DFT results

| compound | symmetry | functional | result |
|---|---|---|---|
| SrLaAg2 | Amm2 | r2SCAN | La 5d electron count per atom (filled states) 2.4; E_F-referenced center of mass of the occupied La 5d partial DOS -1.49 eV; La 4f electron count per atom (filled states) 0.1; E_F-referenced center of mass of the occupied La 4f partial DOS -1.72 eV; Ag 4d electron count per atom (filled states) 9.8; E_F-referenced center of mass of the occupied Ag 4d partial DOS -5.12 eV |
| monoclinic Ca₂(C₂O₄)Cl₂·2H₂O | C2/m | r2SCAN | H 1s electron count per atom (filled states) 0.4; centroid of the occupied H 1s PDOS (E_VBM = 0) -6.78 eV; C 2p electron count per atom (filled states) 1.8; centroid of the occupied C 2p PDOS (E_VBM = 0) -6.10 eV; O 2p electron count per atom (filled states) 4.9; centroid of the occupied O 2p PDOS (E_VBM = 0) -3.47 eV |